crystal & system & theory & remark & result \\
\hline
AlN & carbon-zirconium pair (C_N–Zr_Al), charge -1, spin 1/2, about Cs symmetry, nucleus: N with 3 Al at 1.84 to 1.88 Å and 1 Zr at 2.09 Å, 2.09 Å from the atom with the most spin, mean of 2 alike & HSE06 & rough, as it's sensitive to the k-mesh & smallest-magnitude principal value of the ¹⁴N hyperfine tensor 0.14 MHz; nitrogen-14 hyperfine interaction tensor eigenvalue with the middle absolute value 0.40 MHz; A(¹⁴N) principal value (largest in magnitude) 4.18 MHz; core polarisation term of the ¹⁴N isotropic HFCC -0.60 MHz \\
bare Ir(111) & ordered monolayer of the alcohol C10H5F17O (R-OH → RO* + ½ H2, R = 1H,1H,2H,2H-perfluorodecyl) & r2SCAN+rVV10 on rev-vdW-DF2 geometries & not checked against measurements; a thicker slab probably binds a little more strongly; a small difference, which magnifies errors & grafting energy per additional molecule between grafting densities of 2.24 and 2.62 nm⁻² (negative = favourable) -1.0 eV; grafting energy per additional molecule between grafting densities of 2.62 and 3.14 nm⁻² (negative = favourable) -1.0 eV \\
clean Ge(111)-(2×2) adatom reconstruction & reaction PCl3(g) → PCl2* + Cl* (dissociative adsorption; PCl2 goes to the Ge adatom and Cl to the Ge rest atom) at an adatom and the nearest rest atom (bare Ge and bare Ge), slab model with a 1.66 nm² lateral cell & RPBE//r2SCAN+rVV10 & not checked against measurements & reactant adsorption energy (negative if bound) 0.27 eV; energy change on going from the separated reactants to the product -0.84 eV \\
As-vacancy defect close to the Al2O3-on-InAs(001) interface (InAs termination: In) & depth 2.0 Å into InAs from interface 1 (top cation-terminated InAs(001)/Al2O3 interface), bonded to 4 In & HSE06 & one site in one model; shallow levels aren't counted; a nearby site is lower; a lower state of another sort isn't counted; includes a wider rearrangement of the stack; the defect moves or rebonds away from this site & thermodynamically stable charge state for EF at the InAs valence band maximum 3 e; q (EF at InAs CBM) 1 e \\
complex of Pt(CH3)3F3 with Al(CH3)2F formed when Pt(CH3)2F4 and Al(CH3)3 exchange ligands in the gas phase & singlet spin state & r2SCAN-D4//ωB97X-D3(BJ) & not checked against measurements & enthalpy at 298 K with respect to the infinitely separated reactants -377.6 kJ mol⁻¹ \\
m-HfO2 & silicon-tungsten pair (Si_Hf–W_Hf), charge 0, spin 1, about C1 symmetry, nucleus: Hf with 7 O at 2.07 to 2.30 Å, 3.33 Å from the atom with the most spin & PBEsol on HSE06 geometries & - & spin density integrated over the atom's Voronoi cell 0.009 electrons \\
GaN & zinc-vacancy pair (Zn_Ga–V_Ga), total magnetic moment 0 μB for q = 0 and 1 μB for q = -1, metastable configuration at q = -1 & r2SCAN & the same atoms are lower as another defect; a lower electronic state was found; such values missed their lab check & full width at half maximum of the emission band at 0 K for hole capture at charge -1 0.38 eV \\
the reaction SiH3Cl* → SiH3* + Cl* on Si-terminated Mo3Si(110) precovered with 7.4 Br per nm² & 1.35 nm² cell & harmonic transition-state theory on rev-vdW-DF2 & this method missed its lab check on clean surfaces' barriers; the layer rearranges into a higher form than its reference, and a lower one may exist; an adsorbed state may be short-lived & log10 of the reverse rate constant in s⁻¹ at 300 °C, per site at unit coverages 11.9 \\
bare β-Ga2O3(010) & C atom (in C2H6N; bonded to 3 H and N; C-N 1.40 Å) of reacted SiH(NMe2)3 (split into C4H12N2Si (on Ga and O), H (on Ga) and C2H6N (on Ga)), coverage 0.73 per nm² & PBEsol ΔSCF on r2SCAN+rVV10 geometries & its lab check passed, but had no case like this; the surface is metastable, as it has a lower form; other products may be lower & C 1s core-level binding energy (CLBE, from the surface's pre-adsorption vacuum level, aligned to one measured peak) 291.21 eV \\
the reaction CH3OH* → CH3* + OH* on Ru(0001) precovered with 1.3 PhEt per nm² & 1.59 nm² cell, PhEt: ethylbenzene & r2SCAN+rVV10//rev-vdW-DF2 & not checked against measurements & ΔE_rxn (species adsorbed separately) -0.96 eV \\
tetragonal (P42/nmc) ZrO2 with Ce on 12.5% of the cation sites & clamped to the polar phase's (111) plane at -2% biaxial strain, in its own lowest orientation, one quasi-random Zr28Ce4O64 cell & HSE06 on r2SCAN+rVV10 geometries & not checked against measurements & shift of the highest occupied level from its position in the polar Pca2_1 film, using anion alignment -0.19 eV; conduction-band-minimum shift from the polar Pca21 film's value, anion-aligned 0.03 eV \\
non-crystalline In–Ga–Zn oxide with [In]:[Ga]:[Zn] = 2:3:1 & Ga atom (bonded to 4 O; to 5 O without the defect; 2.40 Å from the defect) at an O vacancy (charge 0; the missing O was bonded to 1 In and 2 Ga; nearest metals In at 1.3 Å, Ga at 1.8 Å, Ga at 2.4 Å, In at 3.3 Å and Zn at 3.5 Å) & r2SCAN & not checked against measurements; a learned potential made the glass; with the core hole its sign may differ & ΔEB(Ga 1s, initial state) with respect to the pristine-film Ga average -0.01 eV; change in the atom's initial-state Ga 1s binding energy on introducing the defect 0.36 eV \\